Calculated properties

At the HSE06 on r2SCAN geometries level, titanium interstitial at the 30° Shockley partial in Si (silicon) in Fd-3m (Burgers vector 1/6⟨112⟩, line along ⟨110⟩, glide plane (111), core structure: glide set, with its core atoms paired along the line, one defect per 15.4 Å of line) (remark: not checked against measurements) shows a lowest-formation-energy charge state in the dislocation core, E_F at midgap of 1 e, a most stable charge state in the bulk with the Fermi level at mid-gap of 1 e, a Fermi level above the bulk VBM at which the defect at the core changes between charge states +2 and +1 of 0.27 eV, a Fermi level above the bulk VBM at which the defect at the core changes between charge states +1 and 0 of 0.99 eV, a +2/+1 charge-state transition energy in the bulk crystal, away from the dislocation, referenced to the bulk valence band edge of 0.14 eV and a +1/0 charge-state transition energy in the bulk crystal, away from the dislocation, referenced to the bulk valence band edge of 1.07 eV.
At the B2GP-PLYP-D3(BJ)//ωB97X-D3(BJ) level, gaseous AsOBr3 (name: tribromooxoarsenic) (remark: not checked against measurements) shows an IE_v of 10.94 eV, an adiabatic ionization potential of 10.26 eV, an EA (vertical) of 1.97 eV, an EA_ad of 3.14 eV and an anion vertical electron detachment energy (VEDE) of 3.88 eV.
According to PBE0-D3(BJ), gaseous Zn(SMe)2 has a molecular dipole moment of 1.91 D, an orbital energy of the HOMO of -6.82 eV, a theoretical HOMO/LUMO gap, ΔE_H-L of 5.90 eV, a zero-point vibrational energy of 204.9 kJ mol⁻¹, a S°(298 K) of 394 J/(mol K) and a harmonic frequency of the strongest IR band of 474 cm-1.
At the r2SCAN+rVV10//rev-vdW-DF2 level, Mo((CH3)3CN) adsorbed on Mo(110) precovered with 10.7 O per nm² (supercell area of 1.12 nm²) (remark: the same calculation in rev-vdW-DF2 missed its lab check on clean surfaces; the layer rearranges into a higher form than its reference, and a lower one may exist; the layer has a lower arrangement that the search missed) shows a formation energy w.r.t. Mo(s) + CH4(g) + NH3(g) + H2(g) of 3.33 eV.
According to rev-vdW-DF2//r2SCAN+rVV10, the reaction MoCp2H2 → C10H11Mo* + H* (by C-H scission; MoCp2H2 = bis(cyclopentadienyl)dihydridomolybdenum) at a full inhibitor layer of bis(dimethylamino)dimethylsilane (bound by SiMe2(NMe2)2 → SiC4H12N* + C2H6N*; 1.3 per nm²) on bare (110) face of tungsten (surface cell area 1.48 nm²) (remark: not checked against measurements; an unconfirmed saddle; other bonds change too; the inhibitors move aside, over an unknown barrier; the top may be a constrained point on the way into the layer) has a TS energy relative to separated reactants of 0.51 eV and an E_a from the adsorbed state of 1.10 eV.
According to LAK on r2SCAN geometries, an O atom (bonded to 4 Zn; 3.57 Å from the defect) at interstitial H (charge -1; as a hydroxyl; nearest metals Zn at 2.4 Å, Ga at 2.5 Å, Zn at 2.5 Å, Zn at 2.5 Å and Ga at 3.0 Å) in amorphous Ga-Zn oxide (Ga:Zn = 1:2) (remark: such values missed their lab check; a learned potential made the glass; metals trap two of the electrons, and in HSE06 such forms are almost never as stable as charge +1) has an oxygen-17 quadrupolar coupling C_Q of 4.46 MHz.
According to RPBE//rev-vdW-DF2, Sc(CH3C(CH2)CH3)Cl2 adsorbed on Al3Sc(111) terminated by both Al and Sc atoms (remark: the same calculation in rev-vdW-DF2 missed its lab check) has a formation energy w.r.t. Sc(s) + CH4(g) + HCl(g) + H2(g) of -0.81 eV.
According to PBE0-D3(BJ)//ωB97X-D3(BJ), the gas-phase dissociative electron attachment e⁻ + AlCl(OMe) → AlCl⁻ + OCH3 (remark: not checked against measurements) has a 0 K thermochemical threshold energy of 2.48 eV.